Relaxed structures from a DFT study of these cases:
- a Si dangling bond (backed by three C) with added NH2 near the interface of nitrided SiO2 on the polar faces of 4H-SiC
- a Si dangling bond (backed by three C) near the interface of nitrided SiO2 on the polar faces of 4H-SiC

They can include metastable forms and reference structures, such as a clean host or a free molecule. Learned potentials proposed many of the starting structures, and made any amorphous part.

A periodic cell (C83H4N14O62Si122, charge +2), relaxed in HSE06:
285
Lattice="11.0972 0 0 -0.4268 11.089 0 -0.4669 -0.38 26.8402" pbc="T T T"
C 7.992 0.7 0.568
C 2.032 2.06 0.731
C 3.292 7.291 0.701
C 0.21 7.945 0.69
C 10.132 2.938 0.818
C 6.341 6.519 0.764
C 1.219 5.06 0.885
N 8.377 8.789 0.911
N 5.41 9.569 0.893
N 10.548 10.972 0.921
N 5.011 1.38 0.951
N 7.1 3.61 0.996
N 4.198 4.287 0.998
N 9.253 5.826 1.033
N 2.455 10.252 0.965
Si 9.734 1.136 1.322
Si 5.03 7.856 1.293
Si 1.996 8.552 1.338
Si 10.051 9.289 1.303
Si 7.108 10.01 1.268
Si 1.581 0.326 1.371
Si 6.686 1.905 1.364
Si 3.762 2.591 1.374
Si 0.769 3.332 1.436
Si 8.78 4.137 1.444
Si 5.846 4.78 1.448
Si 2.95 5.519 1.437
Si 8.051 7.079 1.413
Si 4.143 10.761 1.376
Si -0.156 6.251 1.478
C 9.689 1.138 3.229
C 4.997 7.778 3.214
C 1.997 8.501 3.241
C 10.132 9.242 3.221
C 7.134 10.033 3.202
C 1.582 0.383 3.264
C 6.715 1.861 3.258
C 3.717 2.596 3.274
C 0.75 3.338 3.307
C 8.836 4.091 3.315
C 5.86 4.833 3.319
C 2.887 5.569 3.31
C -0.115 6.291 3.333
C 7.983 7.061 3.293
C 4.146 10.738 3.267
Si 8.845 10.491 3.845
Si 6.281 0.146 3.88
Si 3.29 0.876 3.893
Si 0.305 1.61 3.888
Si 8.412 2.357 3.893
Si 5.43 3.093 3.9
Si 2.458 3.834 3.915
Si 10.552 4.565 3.926
Si 7.562 5.333 3.923
Si 4.588 6.069 3.907
Si 1.595 6.792 3.909
Si 9.695 7.543 3.904
Si 6.703 8.303 3.86
Si 3.714 9.01 3.863
Si 0.727 9.744 3.873
C 6.281 0.147 5.787
C 3.293 0.884 5.792
C 0.306 1.616 5.786
C 8.417 2.358 5.792
C 5.436 3.099 5.795
C 2.452 3.842 5.806
C 10.554 4.576 5.811
C 7.563 5.331 5.809
C 4.585 6.071 5.805
C 1.593 6.799 5.806
C 9.696 7.545 5.797
C 6.701 8.29 5.779
C 3.716 9.012 5.783
C 0.733 9.745 5.778
C 8.845 10.488 5.757
Si 1.585 0.38 6.39
Si 9.697 1.119 6.385
Si 6.712 1.869 6.408
Si 3.731 2.609 6.404
Si 0.74 3.343 6.404
Si 8.838 4.09 6.399
Si 5.858 4.826 6.405
Si 2.879 5.569 6.403
Si -0.122 6.311 6.402
Si 7.989 7.056 6.399
Si 5 7.793 6.399
Si 2.01 8.522 6.407
Si 10.125 9.267 6.4
Si 7.14 10.012 6.384
Si 4.143 10.744 6.393
C 1.589 0.377 8.28
C 9.698 1.117 8.273
C 6.71 1.876 8.309
C 3.736 2.617 8.293
C 0.742 3.349 8.297
C 8.831 4.098 8.282
C 5.851 4.824 8.308
C 2.882 5.569 8.297
C -0.124 6.319 8.289
C 7.997 7.054 8.306
C 5.001 7.791 8.332
C 2.006 8.526 8.321
C 10.128 9.272 8.303
C 7.143 10.013 8.29
C 4.138 10.748 8.302
Si -0.111 -0.092 8.924
Si 7.998 0.652 8.916
Si 5.001 1.386 8.931
Si 2.038 2.091 8.883
Si 10.099 2.85 8.859
Si 7.139 3.602 8.932
Si 4.147 4.335 8.942
Si 1.166 5.105 8.887
Si 9.283 5.808 8.918
Si 6.302 6.534 8.886
Si 3.266 7.285 8.909
Si 0.293 8.032 8.943
Si 8.425 8.786 8.914
Si 5.435 9.546 8.878
Si 2.43 10.252 8.942
C 10.088 2.852 10.714
C -0.107 -0.083 10.836
C 7.996 0.659 10.821
C 4.994 1.38 10.834
C 2.048 2.082 10.75
C 7.136 3.618 10.839
C 1.177 5.128 10.757
C 9.285 5.807 10.829
C 6.298 6.543 10.827
C 8.422 8.791 10.816
C 5.43 9.538 10.813
C 4.147 4.342 10.86
C 3.279 7.286 10.881
C 0.289 8.03 10.861
C 2.424 10.244 10.862
Si 5.009 7.793 11.031
Si 0.736 3.35 11.142
Si 9.719 1.163 11.429
Si 6.699 1.889 11.436
Si 8.869 4.072 11.438
Si 8.023 7.056 11.395
Si 7.149 10.033 11.408
Si 1.587 0.413 11.499
Si 3.702 2.611 11.463
Si 5.85 4.82 11.491
Si 2.85 5.539 11.505
Si -0.111 6.29 11.491
Si 1.979 8.529 11.494
Si 10.128 9.296 11.462
Si 4.124 10.752 11.454
C 0.729 3.346 12.868
C 9.726 1.184 13.331
C 6.683 1.892 13.309
C 8.009 7.046 13.272
C 7.11 10.032 13.308
C 4.132 10.72 13.341
C 3.684 2.627 13.376
C 8.899 4.057 13.365
C 5.884 4.845 13.414
C 2.817 5.522 13.443
C -0.132 6.266 13.45
C 1.959 8.497 13.38
C 10.1 9.319 13.371
C 1.583 0.429 13.489
Si 6.771 8.29 13.751
Si 6.243 0.182 13.935
Si 0.356 1.856 13.893
Si 8.405 2.36 13.932
Si 2.2 3.742 13.893
Si -0.374 4.394 13.908
Si 7.652 5.318 13.923
Si 8.818 10.573 13.936
Si 3.321 0.908 14.005
Si 5.417 3.118 14.013
Si 9.685 7.594 13.963
C 4.982 7.753 14.044
Si 3.601 9.062 14.015
Si 1.556 6.755 14.106
Si 0.687 9.768 14.078
Si 4.508 5.891 14.162
C 0.731 3.308 15.187
N 5.867 8.082 15.291
O 7.908 5.49 15.531
O 3.633 0.973 15.619
O 8.374 2.172 15.566
O 3.326 9.16 15.618
O 8.529 10.721 15.561
N 6.29 0.365 15.681
N 9.417 7.798 15.66
N 5.395 3.063 15.774
O 4.504 5.579 15.779
H 5.541 8.884 15.835
N 0.631 9.459 15.816
N 1.62 6.849 15.869
H 5.976 7.283 15.911
Si 7.912 0.74 16.2
Si 5.047 1.43 16.307
H 0.718 3.275 16.274
Si 2.02 8.509 16.343
Si 8.971 6.321 16.435
O 10.356 5.467 16.649
Si 10.385 8.797 16.705
Si 5.024 4.413 16.809
Si 0.593 6.279 17.183
O 6.138 5.154 17.729
O -0.015 7.703 17.692
O 7.885 0.832 17.77
O 8.211 6.744 17.761
O 2.518 8.461 17.847
O 4.89 1.452 17.915
O 3.942 3.861 17.893
O 9.678 9.676 17.85
O 1.131 5.672 18.596
Si 6.887 6.314 18.576
O 5.97 7.649 18.691
O 0.295 0.586 18.796
Si 3.992 2.507 18.8
O 2.499 1.942 18.971
Si 9.99 10.454 19.24
Si 7.603 0.365 19.291
O 6.029 10.298 19.313
Si 2.448 8.84 19.407
O 2.089 10.408 19.473
Si 1.699 0.711 19.601
O 8.995 -0.223 19.805
Si 5.533 8.806 19.761
O 7.446 5.786 19.97
Si 0.671 6.349 20.05
O 3.945 8.714 19.975
O 7.381 1.717 20.131
O 10.135 6.176 20.127
O 1.404 7.814 20.104
O 4.618 2.709 20.253
O -0.399 9.797 20.573
Si 8.815 5.473 20.787
O 8.921 3.848 20.858
O 1.344 0.875 21.178
O 6.207 8.425 21.161
Si 7.904 2.676 21.345
O 1.189 5.63 21.402
Si 5.13 2.573 21.779
Si 0.181 10.665 21.849
O 6.54 3.362 21.9
O 5.46 1.044 22.203
O 7.591 10.388 22.162
O 8.585 6.077 22.251
O 8.63 1.798 22.494
Si 6.604 9.175 22.524
O 10.501 0.011 22.801
O 3.988 3.092 22.771
O 1.258 9.918 22.797
Si 8.947 0.297 23.013
Si 1.296 5.754 23.011
O 5.325 9.782 23.289
O 7.352 8.124 23.443
O 1.84 4.345 23.543
Si 7.739 6.575 23.514
O 2.344 6.895 23.454
Si 5.285 0.206 23.576
O 6.405 5.679 23.695
O -0.088 6.098 23.756
O 3.723 0.194 23.89
Si 3.189 3.645 24.049
Si 2.026 10.345 24.167
O 8.594 -0.012 24.576
O 4.583 7.302 24.688
O 6.129 0.844 24.823
O 4.198 4.668 24.788
Si 5.291 5.85 24.84
O 8.646 6.523 24.828
Si 2.989 7.509 24.793
O 2.544 9.035 24.93
O 1.508 0.125 25.14
O 2.652 2.526 25.086
Si 10.133 6.038 25.114
O -0.049 2.155 25.231
O 8.279 2.346 25.367
Si 7.599 0.853 25.529
O 9.983 4.461 25.494
Si 1.428 1.646 25.69
Si 9.738 2.901 25.836
O 2.547 6.704 26.142
O -0.287 7.131 26.144
O 6.107 5.868 26.228
H 0.792 4.685 26.636

A periodic cell (C83H4N14O62Si122), relaxed in HSE06:
285
Lattice="11.0972 0 0 -0.4268 11.089 0 -0.4669 -0.38 26.8402" pbc="T T T"
C 7.991 0.699 0.561
C 2.033 2.06 0.73
C 3.289 7.291 0.706
C 0.206 7.943 0.695
C 10.132 2.938 0.82
C 6.338 6.517 0.766
N 5.008 1.376 0.949
C 1.216 5.058 0.886
N 8.375 8.785 0.911
N 5.407 9.565 0.893
N 10.546 10.968 0.92
N 7.097 3.607 0.994
N 4.195 4.283 0.997
N 9.249 5.822 1.031
N 2.452 10.248 0.964
Si 9.732 1.132 1.329
Si 5.027 7.853 1.306
Si 1.993 8.549 1.35
Si 10.047 9.286 1.315
Si 7.105 10.006 1.277
Si 1.579 0.323 1.379
Si 6.684 1.901 1.371
Si 3.762 2.588 1.385
Si 0.767 3.331 1.444
Si 2.947 5.516 1.445
Si 8.047 7.075 1.423
Si 4.141 10.757 1.386
Si 8.777 4.135 1.453
Si 5.844 4.777 1.456
Si -0.16 6.248 1.486
C 9.684 1.132 3.229
C 4.993 7.773 3.216
C 1.992 8.496 3.244
C 10.126 9.237 3.225
C 7.129 10.029 3.201
C 1.579 0.378 3.265
C 6.712 1.855 3.259
C 3.714 2.591 3.276
C 0.747 3.333 3.308
C 8.832 4.087 3.317
C 5.857 4.828 3.318
C 2.883 5.564 3.31
C -0.12 6.287 3.335
C 7.978 7.056 3.295
C 4.142 10.732 3.268
Si 6.277 0.14 3.893
Si 3.287 0.869 3.906
Si 0.3 1.603 3.898
Si 8.408 2.351 3.903
Si 5.428 3.089 3.911
Si 2.455 3.829 3.926
Si 10.548 4.56 3.935
Si 7.557 5.328 3.935
Si 4.584 6.063 3.919
Si 1.591 6.786 3.921
Si 9.689 7.538 3.918
Si 6.699 8.298 3.874
Si 3.709 9.005 3.878
Si 0.722 9.738 3.886
Si 8.838 10.485 3.858
C 6.275 0.137 5.791
C 3.29 0.873 5.796
C 0.3 1.606 5.786
C 8.412 2.35 5.793
C 5.432 3.093 5.797
C 2.448 3.834 5.806
C 10.549 4.568 5.812
C 7.557 5.325 5.813
C 4.58 6.063 5.803
C 1.587 6.79 5.808
C 9.687 7.537 5.801
C 6.694 8.282 5.779
C 3.71 9.003 5.782
C 0.726 9.735 5.781
C 8.836 10.479 5.762
Si 1.581 0.369 6.403
Si 9.689 1.109 6.398
Si 6.706 1.859 6.421
Si 3.728 2.6 6.416
Si 0.736 3.334 6.413
Si 8.832 4.084 6.412
Si 5.851 4.824 6.427
Si 2.876 5.563 6.421
Si -0.129 6.304 6.415
Si 7.978 7.05 6.424
Si 4.994 7.784 6.424
Si 2.007 8.513 6.428
Si 10.116 9.258 6.416
Si 7.128 9.998 6.412
Si 4.14 10.729 6.418
C 1.583 0.365 8.281
C 9.689 1.104 8.275
C 6.705 1.863 8.309
C 3.732 2.604 8.293
C 0.735 3.337 8.293
C 8.826 4.091 8.283
C 5.846 4.823 8.313
C 2.877 5.563 8.297
C -0.135 6.31 8.29
C 7.979 7.046 8.315
C 4.991 7.778 8.313
C 2.004 8.512 8.323
C 10.117 9.261 8.308
C 7.126 9.995 8.304
C 4.138 10.728 8.313
Si -0.118 -0.105 8.935
Si 7.985 0.63 8.934
Si 4.996 1.367 8.939
Si 2.034 2.079 8.887
Si 10.091 2.838 8.864
Si 7.129 3.594 8.937
Si 1.162 5.097 8.889
Si 9.265 5.807 8.935
Si 6.271 6.548 8.946
Si 8.411 8.773 8.941
Si 5.419 9.496 8.947
Si 4.143 4.328 8.95
Si 3.286 7.28 8.956
Si 0.29 8.023 8.953
Si 2.428 10.236 8.955
C 2.044 2.068 10.746
C 10.083 2.837 10.71
C 1.162 5.11 10.748
C -0.111 -0.096 10.839
C 7.986 0.636 10.827
C 4.99 1.368 10.832
C 7.135 3.6 10.828
C 9.267 5.805 10.836
C 6.273 6.547 10.84
C 8.412 8.781 10.833
C 5.411 9.486 10.844
C 4.146 4.331 10.857
C 3.275 7.272 10.86
C 0.276 8.019 10.86
C 2.421 10.231 10.864
Si 0.73 3.336 11.138
Si 9.706 1.146 11.432
Si 6.698 1.875 11.437
Si 8.864 4.066 11.433
Si 7.986 7.053 11.444
Si 1.588 0.397 11.501
Si 3.703 2.602 11.46
Si 5.864 4.825 11.48
Si 2.841 5.542 11.488
Si -0.124 6.278 11.488
Si 4.982 7.753 11.488
Si 1.981 8.497 11.483
Si 10.114 9.282 11.475
Si 7.117 10.002 11.451
Si 4.138 10.728 11.458
C 0.731 3.33 12.861
C 9.724 1.174 13.329
C 6.68 1.887 13.305
C 8.901 4.052 13.343
C 7.988 7.071 13.313
C 7.106 10.008 13.331
C 4.133 10.714 13.348
C 3.685 2.615 13.367
C 5.905 4.835 13.396
C 2.819 5.503 13.422
C -0.133 6.254 13.441
C 4.957 7.721 13.401
C 1.96 8.487 13.368
C 10.107 9.315 13.386
C 1.589 0.419 13.488
Si 6.255 0.162 13.939
Si 0.355 1.843 13.885
Si 8.404 2.363 13.915
Si 2.206 3.737 13.877
Si -0.378 4.382 13.888
Si 7.667 5.336 13.927
Si 3.677 8.984 13.912
Si 8.795 10.558 13.934
Si 3.332 0.892 14
Si 5.419 3.131 13.986
Si 9.672 7.585 13.956
Si 6.671 8.268 13.983
Si 4.547 5.961 14.052
Si 1.564 6.732 14.078
Si 0.714 9.746 14.062
C 0.73 3.299 15.173
O 8.009 5.408 15.533
O 3.489 8.933 15.541
O 3.639 0.973 15.623
O 8.391 2.2 15.555
O 8.541 10.746 15.572
N 6.298 0.428 15.681
N 5.37 3.11 15.748
O 4.517 5.663 15.69
N 9.514 7.769 15.675
N 6.535 8.208 15.681
N 0.739 9.43 15.809
N 1.639 6.799 15.858
H 5.619 8.335 16.085
Si 7.917 0.771 16.18
Si 5.053 1.475 16.284
H 0.712 3.271 16.261
Si 2.129 8.44 16.281
H 7.246 8.618 16.26
Si 9.01 6.299 16.427
Si 5.009 4.499 16.729
O 10.39 5.441 16.696
Si -0.605 8.768 16.695
Si 0.629 6.258 17.179
O 6.124 5.184 17.697
O 0.052 7.686 17.721
O 7.914 0.87 17.76
O 3.931 3.933 17.844
O 8.268 6.728 17.768
O 2.596 8.448 17.806
O 9.776 9.681 17.824
O 4.904 1.519 17.9
Si 6.899 6.337 18.515
O 1.17 5.659 18.609
O 6.003 7.679 18.696
O 0.298 0.64 18.811
Si 4.001 2.585 18.753
O 2.519 1.985 18.957
Si 10.023 10.468 19.21
Si 7.63 0.382 19.263
Si 2.478 8.855 19.349
O 6.044 10.332 19.31
O 2.089 10.421 19.392
Si 1.73 0.738 19.565
Si 5.553 8.834 19.741
O 9.012 -0.247 19.767
O 7.444 5.796 19.931
Si 0.69 6.378 20.025
O 3.962 8.761 19.966
O 7.42 1.722 20.133
O 10.151 6.205 20.123
O 1.441 7.837 20.078
O 4.62 2.78 20.223
O -0.373 9.822 20.56
Si 8.811 5.507 20.748
O 8.931 3.879 20.855
O 1.411 0.878 21.159
O 6.221 8.459 21.152
Si 7.92 2.701 21.333
O 1.196 5.672 21.397
Si 5.131 2.607 21.742
Si 0.211 10.691 21.826
O 6.549 3.379 21.885
O 5.449 1.073 22.173
O 8.572 6.112 22.218
O 7.622 10.413 22.159
O 8.642 1.832 22.496
Si 6.623 9.205 22.508
O 10.53 0.063 22.772
O 3.998 3.116 22.758
O 1.265 9.934 22.796
Si 8.974 0.33 23.003
Si 1.297 5.779 23.001
O 5.342 9.817 23.27
O 7.354 8.149 23.438
Si 5.296 0.238 23.55
O 1.847 4.367 23.526
Si 7.739 6.597 23.491
O 2.34 6.918 23.462
O 6.404 5.703 23.685
O -0.088 6.106 23.755
O 3.736 0.215 23.88
Si 3.193 3.662 24.035
Si 2.039 10.366 24.159
O 8.62 0.014 24.568
O 4.585 7.319 24.683
O 6.148 0.869 24.795
O 4.201 4.685 24.777
Si 5.295 5.868 24.836
O 8.647 6.529 24.805
Si 2.991 7.527 24.798
O 2.559 9.058 24.925
O 1.519 0.144 25.13
O 2.65 2.545 25.072
Si 10.131 6.045 25.111
O -0.044 2.168 25.232
O 8.283 2.36 25.367
Si 7.609 0.863 25.525
O 9.981 4.469 25.49
Si 1.433 1.661 25.693
Si 9.741 2.91 25.844
O 2.547 6.721 26.142
O -0.296 7.138 26.143
O 6.105 5.878 26.226
H 0.788 4.683 26.637

A periodic cell (C83H4N14O62Si122, charge +1, net moment 1 μB), relaxed in HSE06:
285
Lattice="11.0972 0 0 -0.4268 11.089 0 -0.4669 -0.38 26.8402" pbc="T T T"
C 7.989 0.699 0.565
C 2.029 2.059 0.726
C 3.288 7.29 0.697
C 0.207 7.944 0.686
C 10.129 2.937 0.814
C 6.337 6.519 0.759
N 5.008 1.38 0.943
C 1.215 5.059 0.879
N 8.373 8.788 0.904
N 5.406 9.569 0.885
N 10.544 10.971 0.914
N 7.096 3.61 0.988
N 4.194 4.286 0.99
N 9.249 5.825 1.024
N 2.451 10.251 0.957
Si 9.731 1.134 1.323
Si 5.027 7.856 1.293
Si 1.992 8.551 1.336
Si 10.046 9.288 1.302
Si 7.104 10.009 1.269
Si 1.577 0.325 1.371
Si 6.682 1.905 1.364
Si 3.76 2.591 1.373
Si 0.765 3.332 1.435
Si 8.777 4.137 1.443
Si 5.843 4.78 1.446
Si 2.946 5.518 1.435
Si 8.047 7.078 1.412
Si 4.14 10.761 1.375
Si -0.16 6.25 1.477
C 9.684 1.138 3.225
C 4.993 7.778 3.207
C 1.992 8.501 3.234
C 10.126 9.242 3.215
C 7.129 10.034 3.195
C 1.578 0.383 3.259
C 6.711 1.862 3.253
C 3.713 2.596 3.268
C 0.746 3.338 3.302
C 8.832 4.092 3.31
C 5.856 4.833 3.312
C 2.882 5.569 3.303
C -0.12 6.291 3.328
C 7.979 7.061 3.287
C 4.142 10.739 3.26
Si 8.84 10.491 3.846
Si 6.277 0.146 3.88
Si 3.286 0.876 3.892
Si 0.3 1.61 3.888
Si 8.407 2.357 3.894
Si 5.426 3.094 3.9
Si 2.453 3.834 3.914
Si 10.548 4.565 3.926
Si 7.557 5.333 3.923
Si 4.583 6.068 3.905
Si 1.591 6.792 3.908
Si 9.69 7.543 3.905
Si 6.699 8.303 3.86
Si 3.709 9.011 3.862
Si 0.722 9.744 3.872
C 6.276 0.147 5.782
C 3.288 0.884 5.786
C 0.3 1.616 5.782
C 8.412 2.359 5.788
C 5.431 3.1 5.79
C 2.446 3.841 5.798
C 10.548 4.577 5.807
C 7.557 5.332 5.805
C 4.58 6.071 5.793
C 1.587 6.799 5.799
C 9.689 7.546 5.793
C 6.696 8.291 5.768
C 3.71 9.013 5.77
C 0.726 9.746 5.77
C 8.839 10.489 5.752
Si 1.581 0.38 6.39
Si 9.69 1.119 6.387
Si 6.706 1.869 6.41
Si 3.726 2.609 6.405
Si 0.736 3.344 6.405
Si 8.832 4.092 6.402
Si 5.85 4.83 6.41
Si 2.875 5.569 6.402
Si -0.127 6.313 6.403
Si 7.98 7.059 6.404
Si 4.994 7.793 6.4
Si 2.006 8.524 6.407
Si 10.119 9.267 6.401
Si 7.133 10.009 6.388
Si 4.138 10.741 6.396
C 1.584 0.378 8.276
C 9.691 1.118 8.271
C 6.705 1.877 8.306
C 3.732 2.617 8.289
C 0.736 3.35 8.292
C 8.825 4.101 8.28
C 5.845 4.83 8.303
C 2.877 5.57 8.283
C -0.132 6.322 8.286
C 7.985 7.057 8.302
C 4.991 7.792 8.298
C 2.001 8.528 8.306
C 10.121 9.273 8.3
C 7.134 10.011 8.284
C 4.134 10.746 8.294
Si -0.116 -0.092 8.923
Si 7.988 0.646 8.918
Si 4.995 1.382 8.928
Si 2.035 2.091 8.88
Si 10.093 2.851 8.858
Si 7.129 3.608 8.931
Si 4.142 4.341 8.938
Si 1.165 5.109 8.883
Si 9.27 5.816 8.92
Si 6.276 6.553 8.909
Si 3.274 7.29 8.915
Si 0.293 8.035 8.941
Si 8.414 8.785 8.916
Si 5.423 9.525 8.895
Si 2.429 10.249 8.938
C 2.045 2.083 10.745
C 10.085 2.853 10.712
C -0.109 -0.083 10.832
C 7.991 0.655 10.823
C 4.99 1.384 10.829
C 7.131 3.62 10.837
C 1.17 5.127 10.751
C 9.275 5.814 10.831
C 6.279 6.553 10.815
C 3.253 7.283 10.824
C 8.413 8.792 10.818
C 5.422 9.534 10.792
C 4.143 4.348 10.856
C 0.282 8.034 10.857
C 2.423 10.243 10.857
Si 0.734 3.352 11.136
Si 4.972 7.796 11.303
Si 9.713 1.161 11.424
Si 6.696 1.891 11.431
Si 8.864 4.077 11.432
Si 7.993 7.058 11.399
Si 7.125 10.022 11.41
Si 4.136 10.743 11.443
Si 1.589 0.41 11.49
Si 3.703 2.618 11.456
Si 5.85 4.842 11.483
Si 2.849 5.561 11.489
Si -0.116 6.294 11.482
Si 1.987 8.516 11.482
Si 10.119 9.294 11.457
C 0.737 3.351 12.863
C 9.731 1.187 13.328
C 6.685 1.896 13.307
C 8.002 7.056 13.286
C 7.112 10.025 13.321
C 4.143 10.72 13.335
C 3.688 2.629 13.372
C 8.903 4.061 13.36
C 5.887 4.854 13.417
C 2.833 5.538 13.441
C -0.126 6.27 13.446
C 1.981 8.498 13.379
C 10.106 9.319 13.368
C 1.589 0.431 13.483
Si 6.758 8.289 13.826
Si 6.249 0.18 13.928
Si 0.364 1.86 13.886
Si 8.409 2.364 13.925
Si 2.211 3.754 13.883
Si -0.369 4.399 13.897
Si 7.654 5.325 13.92
Si 8.82 10.572 13.929
Si 3.33 0.904 13.994
Si 5.42 3.126 14.006
Si 9.684 7.594 13.954
Si 3.644 9.05 14.018
Si 1.567 6.763 14.095
Si 0.698 9.767 14.067
Si 4.53 5.921 14.178
C 5.037 7.772 14.179
C 0.738 3.315 15.179
O 7.922 5.475 15.534
N 5.935 8.108 15.456
O 3.637 0.978 15.613
O 8.379 2.177 15.562
O 3.313 9.198 15.617
O 8.541 10.726 15.561
N 6.297 0.366 15.68
N 9.425 7.79 15.659
N 5.401 3.059 15.774
O 4.484 5.559 15.79
N 0.624 9.467 15.813
N 1.625 6.863 15.867
H 5.619 8.923 15.983
H 6.057 7.318 16.08
Si 7.919 0.742 16.189
Si 5.052 1.427 16.297
H 0.724 3.283 16.266
Si 2.021 8.528 16.33
Si 8.983 6.312 16.427
O 10.37 5.464 16.654
Si 10.386 8.794 16.697
Si 5.024 4.404 16.804
Si 0.603 6.29 17.174
O 6.141 5.142 17.732
O -0.016 7.705 17.698
O 7.895 0.832 17.765
O 8.227 6.723 17.764
O 2.504 8.486 17.844
O 4.892 1.441 17.91
O 3.949 3.853 17.901
O 9.669 9.665 17.851
O 1.142 5.679 18.592
Si 6.899 6.297 18.57
O 5.991 7.638 18.694
O 0.315 0.564 18.784
Si 4 2.497 18.796
O 2.505 1.939 18.983
Si 9.996 10.445 19.23
Si 7.615 0.365 19.281
O 6.05 10.289 19.313
Si 2.455 8.841 19.405
O 2.11 10.41 19.517
Si 1.705 0.706 19.607
O 9.012 -0.206 19.806
Si 5.546 8.796 19.754
O 7.452 5.772 19.971
Si 0.678 6.351 20.041
O 3.957 8.701 19.959
O 7.384 1.714 20.128
O 10.142 6.173 20.129
O 1.415 7.814 20.109
O 4.627 2.696 20.251
O -0.399 9.788 20.569
Si 8.822 5.468 20.784
O 8.93 3.842 20.862
O 1.321 0.88 21.178
O 6.205 8.417 21.163
Si 7.911 2.669 21.341
O 1.191 5.628 21.396
Si 5.138 2.565 21.775
Si 0.175 10.659 21.844
O 6.547 3.354 21.902
O 5.467 1.036 22.202
O 8.588 6.073 22.248
O 7.588 10.382 22.157
O 8.637 1.79 22.489
Si 6.602 9.169 22.523
O 10.497 -0.01 22.805
O 3.995 3.083 22.768
O 1.26 9.918 22.79
Si 8.945 0.288 23.012
Si 1.296 5.752 23.003
O 5.326 9.778 23.292
O 2.339 6.895 23.449
O 7.354 8.12 23.441
O 1.845 4.343 23.531
Si 7.74 6.57 23.511
Si 5.288 0.202 23.576
O 6.406 5.676 23.689
O -0.088 6.09 23.753
O 3.724 0.193 23.883
Si 3.191 3.64 24.043
Si 2.026 10.346 24.16
O 8.586 -0.019 24.573
O 4.581 7.299 24.668
O 6.127 0.843 24.821
O 4.2 4.665 24.779
Si 5.29 5.85 24.834
O 8.647 6.519 24.824
Si 2.987 7.507 24.787
O 2.545 9.035 24.921
O 1.507 0.125 25.13
O 2.649 2.523 25.077
Si 10.134 6.033 25.113
O -0.05 2.152 25.225
O 8.28 2.34 25.358
Si 7.598 0.849 25.532
O 9.98 4.455 25.485
Si 1.426 1.645 25.689
Si 9.737 2.897 25.835
O 2.55 6.704 26.134
O -0.288 7.129 26.138
O 6.102 5.874 26.221
H 0.789 4.683 26.63
